With HSE06 hybrid DFT, we obtain for the complex formed by a substitutional tantalum impurity at the zirconium site and an oxygen self-interstitial in monoclinic ZrO₂ (space group P2₁/c, #14) (charge 0, spin 1/2, about C1 symmetry, nucleus: Zr with 7 O at 2.06 to 2.30 Å, 3.12 Å from the atom with the most spin) (remark: this charge is never the stable one; the isotropic part is numerically unsure by about 3 MHz; the isotropic part lacks core polarization) an isotropic ⁹¹Zr HFCC of 6.39 MHz.